DFT results

r2SCAN predicts that Mg1 S2 Sc2 Se2 (C2) has a mean Sc-site bond distance (CN = 4) of 2.514 Å.